Calculated properties

compound & space group & functional & remark & result \\
\hline
BiAsSe3 & R3m & r²SCAN+rVV10 & - & first-order pressure coefficient of the electronic gap -126 meV/GPa; computed derivative of the band gap with respect to ln V 4.06 eV; computed direct-gap volume deformation potential a_V 4.06 eV; B 32.1 GPa \\
K2SiAs2 & Ibam & r²SCAN+rVV10 & - & first-order pressure coefficient of the electronic gap 10.6 meV/GPa; computed derivative of the band gap with respect to ln V -0.27 eV; computed direct-gap volume deformation potential a_V 0.25 eV; B 25.2 GPa \\
C12H24N2O2 & P21/c & r²SCAN+rVV10 & - & first-order pressure coefficient of the electronic gap 255 meV/GPa; computed derivative of the band gap with respect to ln V -3.43 eV; computed direct-gap volume deformation potential a_V -3.42 eV; B 13.4 GPa \\
ordered AuGa0.5Al0.5Se2 & I-4 & r²SCAN+rVV10 & - & first-order pressure coefficient of the electronic gap 50.2 meV/GPa; computed derivative of the band gap with respect to ln V -3.54 eV; computed direct-gap volume deformation potential a_V -3.54 eV; B 70.5 GPa \\
La3Al2VO9 & C2/m & r²SCAN+U & - & first-order pressure coefficient of the electronic gap -7.7 meV/GPa; computed derivative of the band gap with respect to ln V 1.58 eV; computed direct-gap volume deformation potential a_V 1.53 eV; normalized volume derivative of the magnetic moment, (V/M)(dM/dV) 0.16; B 204 GPa \\
Ag2SnTe2 & Pm & r²SCAN+rVV10 & - & first-order pressure coefficient of the electronic gap -55.8 meV/GPa; computed derivative of the band gap with respect to ln V 1.68 eV; computed direct-gap volume deformation potential a_V 1.38 eV; B 30.1 GPa \\
C8H9IO2 & Cmc21 & r²SCAN+rVV10 & - & first-order pressure coefficient of the electronic gap -164 meV/GPa; computed derivative of the band gap with respect to ln V 1.83 eV; computed direct-gap volume deformation potential a_V 1.31 eV; B 11.2 GPa \\
La2B8O15 & P2/c & r²SCAN & - & first-order pressure coefficient of the electronic gap 31.3 meV/GPa; computed derivative of the band gap with respect to ln V -5.92 eV; computed direct-gap volume deformation potential a_V -5.94 eV; B 189 GPa \\
YCuW2O8 & P-1 & r²SCAN & - & first-order pressure coefficient of the electronic gap -43.5 meV/GPa; computed derivative of the band gap with respect to ln V 3.72 eV; B 85.4 GPa \\
CaV2O4 & P1 & r²SCAN+U & - & first-order pressure coefficient of the electronic gap -9.4 meV/GPa; computed derivative of the band gap with respect to ln V 1.39 eV; computed direct-gap volume deformation potential a_V 1.55 eV; normalized volume derivative of the magnetic moment, (V/M)(dM/dV) 0.17; B 148 GPa \\
LiPr2IrO6 & P21/c & r²SCAN & 4f levels left out; 4f moments left out & first-order pressure coefficient of the electronic gap -3.7 meV/GPa; computed derivative of the band gap with respect to ln V 0.41 eV; computed direct-gap volume deformation potential a_V 0.41 eV; normalized volume derivative of the magnetic moment, (V/M)(dM/dV) 0.23; B 113 GPa \\
CsCOF3 (cesium trifluoromethoxide) & P21/c & r²SCAN & - & first-order pressure coefficient of the electronic gap 247 meV/GPa; computed derivative of the band gap with respect to ln V -3.78 eV; computed direct-gap volume deformation potential a_V -3.83 eV; B 15.3 GPa \\
Mg2MnSnO6 & R3 & r²SCAN+U & - & first-order pressure coefficient of the electronic gap 30.6 meV/GPa; computed derivative of the band gap with respect to ln V -5.77 eV; computed direct-gap volume deformation potential a_V -5.40 eV; normalized volume derivative of the magnetic moment, (V/M)(dM/dV) 0.54; B 189 GPa \\
MnPO4 & Pnma & r²SCAN+U & - & first-order pressure coefficient of the electronic gap 18.7 meV/GPa; computed derivative of the band gap with respect to ln V -1.97 eV; computed direct-gap volume deformation potential a_V -1.97 eV; normalized volume derivative of the magnetic moment, (V/M)(dM/dV) 0.13; B 105 GPa \\
BaZn3In2O7 & P63mc & r²SCAN & - & first-order pressure coefficient of the electronic gap 27.2 meV/GPa; computed derivative of the band gap with respect to ln V -3.40 eV; computed direct-gap volume deformation potential a_V -3.40 eV; B 125 GPa \\
BaLaCrO4 & I4mm & r²SCAN+U & - & first-order pressure coefficient of the electronic gap -33.3 meV/GPa; computed derivative of the band gap with respect to ln V 4.79 eV; computed direct-gap volume deformation potential a_V 3.81 eV; normalized volume derivative of the magnetic moment, (V/M)(dM/dV) 0.24; B 144 GPa \\
Sr2Mg2Sb3 & C2/m & r²SCAN+rVV10 & - & first-order pressure coefficient of the electronic gap -5.1 meV/GPa; computed derivative of the band gap with respect to ln V 0.20 eV; computed direct-gap volume deformation potential a_V 0.28 eV; B 39.9 GPa \\
olivine-type calcium thiosilicate & - & r²SCAN & - & first-order pressure coefficient of the electronic gap 2.0 meV/GPa; computed derivative of the band gap with respect to ln V -0.09 eV; computed direct-gap volume deformation potential a_V -0.09 eV; B 45.2 GPa \\
GaAl3P4 & P-43m & r²SCAN & - & first-order pressure coefficient of the electronic gap -15.6 meV/GPa; computed derivative of the band gap with respect to ln V 1.40 eV; computed direct-gap volume deformation potential a_V 1.76 eV; B 89.7 GPa \\
RbV(HPO3)2 & Cmc21 & r²SCAN+U & - & first-order pressure coefficient of the electronic gap -8.3 meV/GPa; computed derivative of the band gap with respect to ln V 0.31 eV; computed direct-gap volume deformation potential a_V 0.36 eV; normalized volume derivative of the magnetic moment, (V/M)(dM/dV) 0.03; B 37.1 GPa \\
ordered AgTe0.5Se0.5S & Cc & r²SCAN & - & first-order pressure coefficient of the electronic gap -197 meV/GPa; computed derivative of the band gap with respect to ln V 4.80 eV; computed direct-gap volume deformation potential a_V 4.80 eV; B 24.4 GPa \\
AgV2F12 & P-1 & r²SCAN+rVV10 & - & first-order pressure coefficient of the electronic gap -22.4 meV/GPa; computed derivative of the band gap with respect to ln V 0.48 eV; computed direct-gap volume deformation potential a_V 1.71 eV; normalized volume derivative of the magnetic moment, (V/M)(dM/dV) 0.03; B 21.6 GPa \\
TmAgTe2 & P-421m & r²SCAN+rVV10 & 4f levels left out & first-order pressure coefficient of the electronic gap -22.2 meV/GPa; computed derivative of the band gap with respect to ln V 1.12 eV; computed direct-gap volume deformation potential a_V 0.75 eV; B 50.5 GPa \\
FeP2TeO8 & P-1 & r²SCAN+U & - & first-order pressure coefficient of the electronic gap 278 meV/GPa; computed derivative of the band gap with respect to ln V -4.01 eV; computed direct-gap volume deformation potential a_V -3.99 eV; normalized volume derivative of the magnetic moment, (V/M)(dM/dV) 0.01; B 14.4 GPa \\